First-principles data

HSE predicts that a C atom (bonded to 3 Si at 1.79 to 1.81 Å; 2.8 Å from the defect's centre; 0.8 Å into the 4H-SiC from the interface) at C on Si's site (charge -1; spin moment 1 μB; 2.3 Å into the 4H-SiC from the interface) in a stack of SiO2 layer on the 4H-SiC(1-100) surface (remark: one small model of the interface) has an intrinsic-atomic-orbital (IAO) charge of C (ground state) of -1.24 e.